{"compound": "bare Cu(111) against SiOCH (modelled by methylated amorphous SiO₂ with 2.8 Si-CH₃ and 1.4 OH per nm²)", "system": "initial uptake of bis(ethylcyclopentadienyl)ruthenium after the inhibitor hexanethiol (100 Pa; a layer with a one-molecule gap in each cell wherever it stays), at 10 Pa precursor", "method": "transition-state theory on optB88-vdW//r²SCAN+rVV10 (no better than guessing on published processes)", "remark": "r2SCAN+rVV10 missed its lab check on sticking probabilities; first steps on ideal surfaces, not a film's selectivity; one patch of a glass that a learned potential made; the slab may have a lower form; this approach missed its lab check on selectivity; uptake on Cu(111) is rough; uptake on SiOCH may be too high", "log10 of the uptake rate ratio of Cu(111) to SiOCH at 250 °C": -10.7}